Computed values

- W in No. 229, ordered Be-for-W substitution (1 per 16 W sites), neutral W15Be supercell, space group Pm-3m: RPBE average cell edge a reduced to the host unit cell 3.175 Å
- Ru in No. 194, ordered Ca-for-Ru substitution (1 per 16 Ru sites), charge-neutral Ru15Ca cell with P-6m2 symmetry: r2SCAN meta-GGA average cell edge a reduced to the host unit cell 2.730 Å, mean c lattice constant per host cell 4.335 Å